ZrP$_{2}$S$_{6}$ (P4$_{2}$/m), C$_{\mathrm{P}}$ defect, sublattice concentration 1/8 by r2SCAN+rVV10 -> energy of substitution 2.7 eV
IrPd3Ni4Si8 (Cm), neutral Ni vacancy (site 2 of 3), 32-atom cell, from the pure elements by r2SCAN+rVV10 -> formation energy 2.2 eV
Ca$_{2}$ScCu$_{9}$ (C2/m), (100)-oriented surface, thickness t = 12.2 Å by r2SCAN -> average nearest-neighbour interatomic distance 2.538 Å, height difference between the highest and lowest nuclei in the film 11.47 Å, minimum nearest-neighbour distance 2.344 Å
MgAl$_{2}$O$_{4}$ (magnesium aluminum oxide) (Cmcm), Re$_{\mathrm{Mg}}$ defect, sublattice concentration 1/6 by PBEsol -> total spin moment per cell 1 Bohr magnetons, largest on-site spin moment 0.582 Bohr magnetons
FeSi$_{4}$As$_{3}$P (P1) by HSE06 -> cell length a 4.997 Å, cell length b 5.682 Å, length of lattice vector c 6.231 Å, D$_{calc}$ 4.543 g/cm3, average nearest-neighbour interatomic distance 2.284 Å, avg. distance from P to its 4 NNs 2.322 Å
Tb$_{3}$Y$_{2}$Ru$_{2}$O$_{12}$ (C2/m) by SevenNet-l3i5 (machine-learned potential) -> elastic-constant Debye temperature T$_{D}$ 418.3 K
TiNb$_{12}$Al$_{3}$ (Pmmm), neutral Al$_{\mathrm{Nb}}$ defect (site 4 of 5), 32-site supercell, all Δμ = 0 relative to the elemental phases by PBEsol -> formation energy -0.1 eV
Ag$_{2}$HgBr$_{4}$ (silver tetrabromomercurate(II)) (I-42m), (101)-oriented surface, thickness t = 16.1 Å by LDA -> IP 6.7 eV
LaScZrPt$_{2}$ (F222) by r2SCAN -> volume 23 Å³/atom
MgY$_{5}$Sc$_{4}$ (P4/mmm) by MACE-MPA-0 (machine-learned potential) -> bulk elastic modulus 42 GPa
TlCu$_{3}$Se$_{2}$ (C2/m) by r2SCAN+SOC (remark: doubtful: it includes the strain energy of another functional's geometry) -> formation energy from the elements -0.2 eV per atom
Sc4Rh2CuZn (R-3m), neutral Zn vacancy, 32-atom cell by LDA -> D(E) averaged from about 0.4 eV below to about 0.4 eV above E$_{F}$ 0.703 states/eV per atom
SmZn2Al2 (I4/mmm), neutral Al-on-Sm antisite, 25-atom cell, from the pure elements by r2SCAN (remark: not the ground state) -> formation energy 3.6 eV
CoRhNi$_{4}$Si$_{6}$ (I4/mmm) by MVS -> D(E) averaged from about 0.4 eV below to about 0.4 eV above E$_{F}$ 0.477 states/eV per atom
ZnN6 (P1), P substituting for N (site 5 of 8), 1 in 24 by LDA (remark: doubtful: it includes the strain energy of another functional's geometry) -> energy of substitution 1.1 eV
ZrTi$_{3}$Te$_{8}$ (R-3m) by LDA (remark: doubtful: it includes the strain energy of another functional's geometry) -> formation energy from the elements -0.7 eV per atom
HfZrNb$_{2}$Sn$_{2}$ (Fmm2) by r2SCAN+D3(BJ)-ATM -> D(E) averaged from about 0.4 eV below to about 0.4 eV above E$_{F}$ 0.546 states/eV per atom
CoNi$_{2}$Sn$_{4}$ (C2/m) by HSE06 -> calculated band gap 0.0 eV
BiN$_{9}$ (P-1), O$_{\mathrm{N}}$ defect (site 1 of 9), sublattice concentration 1/36 by PBEsol+D3(BJ) (remark: doubtful: it includes the strain energy of another functional's geometry) -> energy of substitution -0.4 eV
BaMg6Ag2 (P4/mmm) by r2SCAN -> D(E) averaged from about 0.4 eV below to about 0.4 eV above E$_{F}$ 0.473 states/eV per atom
HfCu$_{8}$In$_{3}$ (P1) by PBEsol -> D(E) averaged from about 0.4 eV below to about 0.4 eV above E$_{F}$ 0.278 states/eV per atom
Sc6Te3S2 (C2) by SCAN+rVV10 -> formation energy from the elements -1.4 eV per atom
TaRuFeAl (F-43m), (110)-oriented surface, thickness t = 4.2 Å by r2SCAN+rVV10 -> WF 4.6 eV
LaVO3 (Pnma), (100) surface, 5.5 Å film by PBEsol (remark: not the ground state) -> surface energy σ 1.2 J m⁻²
SiGe$_{3}$S$_{8}$ (P1) by rVV10 -> volume 24 Å³/atom
Rb2CuTaSe4 (P-1), Zn substituting for Cu, 1 in 4 by r2SCAN+rVV10 -> total spin moment per cell 1 Bohr magnetons, largest on-site spin moment 0.224 Bohr magnetons
SrAuSbTe3 (P21/m), (010) surface, 4.4 Å film by HSE12 -> electron affinity 3.9 eV
ScTl$_{2}$BiSe$_{4}$ (P2/m), neutral Bi$_{\mathrm{Tl}}$ defect (site 1 of 2), 32-atom simulation cell by PBEsol (remark: doubtful) -> total spin moment per cell 0.167 Bohr magnetons, largest on-site spin moment 0.048 Bohr magnetons
Co$_{4}$GaAl$_{3}$ (Pmmm), neutral v$_{\mathrm{Co}}$ defect (next to 4 Al and 4 Ga), 32-site supercell, all Δμ = 0 relative to the elemental phases by SevenNet-l3i5 (machine-learned potential) -> formation energy 0.7 eV
K2NaCoN6O12 (Fm-3) by DD-r2SCANH -> calculated maximum bandgap in the neighbourhood of the Fermi energy 6.456 eV, calculated energy of the lowest unoccupied state relative to the highest occupied state 6.456 eV
Ba$_{4}$Ru$_{3}$O$_{10}$ (Cmce), In$_{\mathrm{Ru}}$ defect (site 1 of 2), sublattice concentration 1/6 by PBEsol (remark: doubtful: the cells may be in different spin or electronic states, so their differences needn't come from the stated change) -> total spin moment per cell 2.879 Bohr magnetons
NaZn$_{7}$O$_{8}$ (P-4m2), well-separated dopants by r2SCAN (remark: doubtful) -> pair binding energy (negative = bound) 0.207 eV